Computed values

At the DFT (r2SCAN) level, yttrium-doped wurtzite AlN (16.7% of cation sites) ((0001) monodomain film, in-plane biaxial strain +3%, a single quasi-random Al40Y8N48 configuration) (remark: not checked against measurements) shows an e33 piezoelectric coefficient of 2.27 C/m², an e31 piezoelectric coefficient of -0.51 C/m², an e15 piezoelectric coefficient of -0.15 C/m² and an effective piezoelectric stress coefficient e31,f of a clamped film of -1.52 C/m².
At the hybrid DFT (HSE06) level, erbium-doped wurtzite AlN (25% of cation sites) (zero pressure, one Al36Er12N48 SQS, single-domain state) (remark: not checked against measurements) shows an e33 piezoelectric coefficient of 1.93 C/m², an e31 piezoelectric coefficient of -0.73 C/m², an e15 piezoelectric coefficient of -0.36 C/m² and an effective piezoelectric stress coefficient e31,f of a clamped film of -1.62 C/m².
At the DFT (r2SCAN) level, wurtzite GaN with Mg on 16.7% of the cation sites and Si on 16.7% of the cation sites (stress-free, one quasi-random Ga32Mg8Si8N48 cell, single domain) (remark: not checked against measurements) shows an e33 piezoelectric coefficient of 0.85 C/m², an e31 piezoelectric coefficient of -0.42 C/m², an e15 piezoelectric coefficient of -0.28 C/m² and an effective piezoelectric stress coefficient e31,f of a clamped film of -0.65 C/m².
At the DFT-PBEsol level, wurtzite AlN with Ca on 8.33% of the cation sites and Si on 8.33% of the cation sites ((0001) film at -3% biaxial strain, one quasi-random Al40Ca4Si4N48 cell, single domain) (remark: not checked against measurements) shows an e33 piezoelectric coefficient of 1.01 C/m², an e31 piezoelectric coefficient of -0.69 C/m², an e15 piezoelectric coefficient of -0.64 C/m² and an effective piezoelectric stress coefficient e31,f of a clamped film of -0.99 C/m².
According to DFT-PBEsol, indium-doped wurtzite AlN (33.3% of cation sites) (zero pressure, one Al32In16N48 SQS, single-domain state) (remark: not checked against measurements) has an e33 piezoelectric coefficient of 1.30 C/m², an e31 piezoelectric coefficient of -0.61 C/m², an e15 piezoelectric coefficient of -0.40 C/m² and an effective piezoelectric stress coefficient e31,f of a clamped film of -1.02 C/m².
According to DFT (r2SCAN), polar orthorhombic (Pca21) HfO2 with Y on 6.25% of the cation sites, Sc on 6.25% of the cation sites and compensating vacancies on 3.12% of the O sites (stress-free, one quasi-random Hf28Y2Sc2O62 cell, single domain, axis 1 the long one and 3 along the polarization as counted from fluorite) (remark: not checked against measurements) has an e33 piezoelectric coefficient of -0.95 C/m², an e31 piezoelectric coefficient of -1.15 C/m², an e32 piezoelectric coefficient of -1.21 C/m², an e15 piezoelectric coefficient of -0.10 C/m² and an e24 piezoelectric coefficient of 0.57 C/m².
At the DFT (LDA) level, gallium-doped wurtzite Al0.75Sc0.25N (16.7% of cation sites) ((0001) monodomain film, in-plane biaxial strain -1%, a single quasi-random Al28Sc12Ga8N48 configuration) (remark: not checked against measurements) shows an e33 piezoelectric coefficient of 1.88 C/m², an e31 piezoelectric coefficient of -0.75 C/m², an e15 piezoelectric coefficient of -0.38 C/m² and an effective piezoelectric stress coefficient e31,f of a clamped film of -1.69 C/m².
According to DFT-PBEsol, Hf0.5Zr0.5O2:Sr (Pca2₁, 3.12% cation-site substitution, 1.56% of O sites vacant for charge balance) (Zr16Hf15SrO63 SQS (one configuration), (111) film, in-plane strain -1% biaxial, single domain, long axis labelled 1, polarization axis labelled 3 with its sense taken from the fluorite parent) (remark: not checked against measurements) has an e33 piezoelectric coefficient of -1.60 C/m², an e31 piezoelectric coefficient of -1.21 C/m², an e32 piezoelectric coefficient of -1.69 C/m², an e15 piezoelectric coefficient of -0.18 C/m² and an e24 piezoelectric coefficient of 0.67 C/m².
According to DFT (r2SCAN), yttrium-doped wurtzite GaN (8.33% of cation sites) ((0001) monodomain film, in-plane biaxial strain -2%, a single quasi-random Ga44Y4N48 configuration) (remark: not checked against measurements) has an e33 piezoelectric coefficient of 0.72 C/m², an e31 piezoelectric coefficient of -0.64 C/m², an e15 piezoelectric coefficient of -0.43 C/m² and an effective piezoelectric stress coefficient e31,f of a clamped film of -0.87 C/m².
According to DFT-PBEsol, wurtzite AlN (stress-free, single domain) has an e33 piezoelectric coefficient of 1.59 C/m², an e31 piezoelectric coefficient of -0.64 C/m², an e15 piezoelectric coefficient of -0.34 C/m² and an effective piezoelectric stress coefficient e31,f of a clamped film of -1.12 C/m².
At the r2SCAN+rVV10 level, wurtzite Zn0.67Mg0.33O with In on 8.33% of the cation sites and compensating vacancies on 4.17% of the cation sites (stress-free, one quasi-random Zn26Mg16In4O48 cell, single domain) (remark: not checked against measurements) shows an e33 piezoelectric coefficient of 2.57 C/m², an e31 piezoelectric coefficient of -0.55 C/m², an e15 piezoelectric coefficient of -0.35 C/m² and an effective piezoelectric stress coefficient e31,f of a clamped film of -3.19 C/m².
At the DFT-PBEsol level, ZrO2:Sr (Pca2₁, 3.12% cation-site substitution, 1.56% of O sites vacant for charge balance) (Zr31SrO63 SQS (one configuration), (001) film, in-plane strain -1% biaxial, single domain, long axis labelled 1, polarization axis labelled 3 with its sense taken from the fluorite parent) (remark: not checked against measurements) shows an e33 piezoelectric coefficient of -1.22 C/m², an e31 piezoelectric coefficient of -0.96 C/m², an e32 piezoelectric coefficient of -1.86 C/m², an e15 piezoelectric coefficient of -0.13 C/m² and an e24 piezoelectric coefficient of 0.75 C/m².
According to DFT-PBEsol, wurtzite AlN with La on 33.3% of the cation sites ((0001) film at +1% biaxial strain, one quasi-random Al32La16N48 cell, single domain) (remark: not checked against measurements) has an e33 piezoelectric coefficient of 1.42 C/m², an e31 piezoelectric coefficient of -0.83 C/m², an e15 piezoelectric coefficient of -0.76 C/m² and an effective piezoelectric stress coefficient e31,f of a clamped film of -1.48 C/m².
At the DFT (r2SCAN) level, Ti-alloyed polar Pca2₁ HfO2 with Ti on 9.38% of cation sites (no applied stress, random alloy modelled by one Hf29Ti3O64 SQS, single-domain, axis convention: 1 the longest axis, 3 parallel to P on the fluorite-referenced branch) (remark: not checked against measurements) shows an e33 piezoelectric coefficient of -2.06 C/m², an e31 piezoelectric coefficient of -3.71 C/m², an e32 piezoelectric coefficient of -2.34 C/m², an e15 piezoelectric coefficient of -0.62 C/m² and an e24 piezoelectric coefficient of 0.51 C/m².
At the r2SCAN+rVV10 level, wurtzite-structure AlN containing 8.33 at.% calcium and 8.33 at.% titanium relative to total cations ((0001) monodomain film, in-plane biaxial strain +3%, a single quasi-random Al40Ca4Ti4N48 configuration) (remark: not checked against measurements) shows an e33 piezoelectric coefficient of 2.47 C/m², an e31 piezoelectric coefficient of -0.41 C/m², an e15 piezoelectric coefficient of -0.12 C/m² and an effective piezoelectric stress coefficient e31,f of a clamped film of -1.67 C/m².
According to DFT (LDA), polar Pca2₁ Hf0.5Zr0.5O2 with cation-site fractions of 12.5% Al and 12.5% Nb (no applied stress, random alloy modelled by one Hf12Zr12Al4Nb4O64 SQS, single-domain, axis convention: 1 the longest axis, 3 parallel to P on the fluorite-referenced branch) (remark: not checked against measurements; functionals disagree widely) has an e33 piezoelectric coefficient of -1.58 C/m².
At the DFT (LDA) level, HfO2 in the polar orthorhombic Pca2_1 phase (biaxially strained (-2%) (011) film, monodomain state, direction 1 the long axis and direction 3 the polar axis, with P measured from fluorite) (remark: not checked against measurements) shows an e33 piezoelectric coefficient of -1.59 C/m², an e31 piezoelectric coefficient of -0.84 C/m², an e32 piezoelectric coefficient of -1.23 C/m², an e15 piezoelectric coefficient of 0.00 C/m² and an e24 piezoelectric coefficient of 0.86 C/m².
At the DFT (r2SCAN) level, Ce-alloyed polar Pca2₁ HfO2 with Ce on 18.8% of cation sites (no applied stress, random alloy modelled by one Hf26Ce6O64 SQS, single-domain, axis convention: 1 the longest axis, 3 parallel to P on the fluorite-referenced branch) (remark: not checked against measurements) shows an e33 piezoelectric coefficient of -1.35 C/m², an e31 piezoelectric coefficient of -1.58 C/m², an e32 piezoelectric coefficient of -1.35 C/m², an e15 piezoelectric coefficient of -0.18 C/m² and an e24 piezoelectric coefficient of 0.64 C/m².
According to DFT-PBEsol, wurtzite GaN with 25% Sc on the cation sublattice, the Sc atoms filling neighboring basal planes in turn (variable-cell relaxation to zero stress, Ga36Sc12N48 supercell, single-domain state) (remark: not checked against measurements) has an e33 piezoelectric coefficient of 0.79 C/m², an e31 piezoelectric coefficient of -0.34 C/m², an e15 piezoelectric coefficient of -0.39 C/m² and an effective piezoelectric stress coefficient e31,f of a clamped film of -0.61 C/m².
At the r2SCAN+rVV10 level, ZrO2:Ba (Pca2₁, 6.25% cation-site substitution, 3.12% of O sites vacant for charge balance) (Zr30Ba2O62 SQS (one configuration), (111) film, in-plane strain -2% biaxial, single domain, long axis labelled 1, polarization axis labelled 3 with its sense taken from the fluorite parent) (remark: not checked against measurements) shows an e33 piezoelectric coefficient of -2.88 C/m², an e31 piezoelectric coefficient of -1.64 C/m², an e32 piezoelectric coefficient of -3.01 C/m², an e15 piezoelectric coefficient of -0.39 C/m² and an e24 piezoelectric coefficient of 0.53 C/m².
At the DFT-PBEsol level, polar orthorhombic (Pca21) ZrO2 with Mg on 3.12% of the cation sites and compensating vacancies on 1.56% of the O sites ((001) film at +3% biaxial strain, one quasi-random Zr31MgO63 cell, single domain, axis 1 the long one and 3 along the polarization as counted from fluorite) (remark: not checked against measurements) shows an e33 piezoelectric coefficient of -2.30 C/m², an e31 piezoelectric coefficient of -3.58 C/m², an e32 piezoelectric coefficient of -2.38 C/m², an e15 piezoelectric coefficient of -0.71 C/m² and an e24 piezoelectric coefficient of 0.47 C/m².
At the hybrid DFT (HSE06) level, wurtzite-structure AlN containing 25 at.% beryllium and 25 at.% titanium relative to total cations (zero pressure, one Al24Be12Ti12N48 SQS, single-domain state) (remark: not checked against measurements; linear only in small strains) shows an e33 piezoelectric coefficient of 2.43 C/m², an e31 piezoelectric coefficient of -0.24 C/m², an e15 piezoelectric coefficient of 0.05 C/m² and an effective piezoelectric stress coefficient e31,f of a clamped film of -1.78 C/m².
According to DFT (LDA), Zr-substituted polar orthorhombic HfO2 (50% of cation sites) with plane-by-plane dopant filling of adjacent cation planes normal to the Pca2_1 c axis (zero external stress, Hf16Zr16O64 periodic cell, one domain, index 1 for the long axis and 3 for the polar axis, pointing along P relative to fluorite) (remark: not checked against measurements) has an e33 piezoelectric coefficient of -1.60 C/m², an e31 piezoelectric coefficient of -1.23 C/m², an e32 piezoelectric coefficient of -1.52 C/m², an e15 piezoelectric coefficient of -0.17 C/m² and an e24 piezoelectric coefficient of 0.75 C/m².
According to DFT (r2SCAN), Ti-alloyed polar Pca2₁ Hf0.5Zr0.5O2 with Ti on 6.25% of cation sites (Hf15Zr15Ti2O64 SQS (one configuration), (111) film, in-plane strain -2% biaxial, single domain, long axis labelled 1, polarization axis labelled 3 with its sense taken from the fluorite parent) (remark: not checked against measurements) has an e33 piezoelectric coefficient of -1.79 C/m², an e31 piezoelectric coefficient of -1.80 C/m², an e32 piezoelectric coefficient of -1.93 C/m², an e15 piezoelectric coefficient of -0.31 C/m² and an e24 piezoelectric coefficient of 0.78 C/m².
According to DFT (LDA), wurtzite-structure AlN containing 25 at.% magnesium and 12.5 at.% tantalum relative to total cations ((0001) monodomain film, in-plane biaxial strain -1%, a single quasi-random Al30Mg12Ta6N48 configuration) (remark: not checked against measurements) has an e33 piezoelectric coefficient of 1.98 C/m², an e31 piezoelectric coefficient of -0.66 C/m², an e15 piezoelectric coefficient of -0.39 C/m² and an effective piezoelectric stress coefficient e31,f of a clamped film of -1.61 C/m².
According to r2SCAN+rVV10, wurtzite Al0.67Sc0.33N with 12.5% Mg on the cation sublattice compensated by V_N on 4.17% of N sites (zero pressure, one Al26Sc16Mg6N46 SQS, single-domain state) (remark: not checked against measurements) has an e33 piezoelectric coefficient of 2.81 C/m², an e31 piezoelectric coefficient of -0.65 C/m², an e15 piezoelectric coefficient of -0.24 C/m² and an effective piezoelectric stress coefficient e31,f of a clamped film of -2.79 C/m².
According to DFT (r2SCAN), Hf0.5Zr0.5O2:Sc (Pca2₁, 6.25% cation-site substitution, 1.56% of O sites vacant for charge balance) (Hf15Zr15Sc2O63 SQS (one configuration), (001) film, in-plane strain +3% biaxial, single domain, long axis labelled 1, polarization axis labelled 3 with its sense taken from the fluorite parent) (remark: not checked against measurements) has an e33 piezoelectric coefficient of -2.42 C/m², an e31 piezoelectric coefficient of -4.37 C/m², an e32 piezoelectric coefficient of -2.37 C/m², an e15 piezoelectric coefficient of -0.83 C/m² and an e24 piezoelectric coefficient of 0.22 C/m².
At the hybrid DFT (HSE06) level, wurtzite GaN with Mg on 6.25% of the cation sites and compensating vacancies on 2.08% of the N sites (stress-free, one quasi-random Ga45Mg3N47 cell, single domain) (remark: not checked against measurements) shows an e33 piezoelectric coefficient of 0.84 C/m², an e31 piezoelectric coefficient of -0.45 C/m², an e15 piezoelectric coefficient of -0.30 C/m² and an effective piezoelectric stress coefficient e31,f of a clamped film of -0.66 C/m².
According to hybrid DFT (HSE06), ZrO2 in the polar orthorhombic Pca2_1 structure with Y replacing 6.25% of the cations and O vacancies on 1.56% (compensating) and 1.56% (uncompensated) of the O sites (no applied stress, random alloy modelled by one Zr30Y2O62 SQS, single-domain, axis convention: 1 the longest axis, 3 parallel to P on the fluorite-referenced branch) (remark: not checked against measurements) has an e33 piezoelectric coefficient of -1.22 C/m², an e31 piezoelectric coefficient of -1.22 C/m², an e32 piezoelectric coefficient of -1.42 C/m², an e15 piezoelectric coefficient of -0.17 C/m² and an e24 piezoelectric coefficient of 0.67 C/m².
At the hybrid DFT (HSE06) level, lanthanum-doped wurtzite Al0.83Sc0.17N (2.08% of cation sites) (zero pressure, one Al39Sc8LaN48 SQS, single-domain state) (remark: not checked against measurements) shows an e33 piezoelectric coefficient of 1.96 C/m², an e31 piezoelectric coefficient of -0.65 C/m², an e15 piezoelectric coefficient of -0.35 C/m² and an effective piezoelectric stress coefficient e31,f of a clamped film of -1.53 C/m².
According to DFT-PBEsol, lanthanum-doped wurtzite Al0.67Sc0.33N (8.33% of cation sites) ((0001) monodomain film, in-plane biaxial strain +2%, a single quasi-random Al28Sc16La4N48 configuration) (remark: not checked against measurements) has an e33 piezoelectric coefficient of 3.15 C/m², an e31 piezoelectric coefficient of -0.68 C/m², an e15 piezoelectric coefficient of -0.30 C/m² and an effective piezoelectric stress coefficient e31,f of a clamped film of -3.09 C/m².
At the DFT (r2SCAN) level, boron-doped wurtzite GaN (8.33% of cation sites) ((0001) monodomain film, in-plane biaxial strain +1%, a single quasi-random Ga44B4N48 configuration) (remark: not checked against measurements) shows an e33 piezoelectric coefficient of 0.69 C/m², an e31 piezoelectric coefficient of -0.25 C/m², an e15 piezoelectric coefficient of -0.16 C/m² and an effective piezoelectric stress coefficient e31,f of a clamped film of -0.41 C/m².